First-principles data

P on In's site near the interface of pseudomorphic In0.5Ga0.5As on InP(001) (3.8 Å into the InP from interface 1, at a site bonded to 4 P) was studied in TASK (remark: one site in one model; shallow levels aren't counted), where its lowest-energy charge state with the Fermi level at the In0.5Ga0.5As valence band edge equals 2 e and its most stable defect charge when the Fermi energy is at the bottom of the In0.5Ga0.5As conduction band equals 0.00 e. Within HISS, an O vacancy near the interface of Al2O3 on In0.5Ga0.5As(110) (0.3 Å into the amorphous Al2O3 from interface 1, the upper (110) face of In0.5Ga0.5As against Al2O3, at a site bonded to 2 Al + 1 Ga) (remark: one site in one model; shallow levels aren't counted; includes a wider rearrangement of the stack; the carrier is trapped on other atoms nearby) is found to have a lowest-energy charge state with the Fermi level at the In0.5Ga0.5As valence band edge of 1 e and a most stable defect charge when the Fermi energy is at the bottom of the In0.5Ga0.5As conduction band of 0.00 e.